{"formula": "HfZrVS6", "sg": "R3", "case": "two-dimensional crystal, 1 layer", "xc": "HSE06+D3(BJ)", "remark": "doubtful: it includes the strain energy of another functional's geometry", "enthalpy of formation [eV/atom]": -1.43}